We ran LAK on r2SCAN geometries on an O atom (bonded to 2 Ga and 1 Zn; 3.54 Å from the defect) at an O vacancy holding one H (charge -1; as H on metal; the missing O was bonded to 1 In and 2 Zn; nearest metals Zn at 1.9 Å, In at 2.4 Å, Zn at 2.8 Å, Ga at 3.2 Å and Ga at 3.4 Å) in low-density a-InGaZnO4 (ρ = 5.24 g/cm³) (remark: such values missed their lab check; a learned potential made the glass; metals trap two of the electrons, and in HSE06 such forms are almost never as stable as charge +1) and found that its oxygen-17 quadrupolar coupling C_Q is 4.95 MHz.